* C$_{22}$H$_{24}$S$_{2}$ [P$\bar{1}$], at 2 GPa: PBEsol+D3(BJ) conduction-band effective mass 4.20 mₑ
* Sc$_{4}$PSeS$_{2}$ [Imma], Imma-ordered, unlike-pair fraction 46%: r2SCAN volume 18.7 Å³ per atom
* CaOF [C2/m], ε$_{biax}$ = +3.6% in the (001) plane: HSE06 maximum first-shell bond length around calcium 2.494 Å, ε$_{zz}$ (z normal to the (001) plane) -3.337 %
* C$_{4}$H$_{5}$N$_{3}$S [P$\bar{1}$]: r2SCAN+D3(BJ) formation energy -0.04 eV atom⁻¹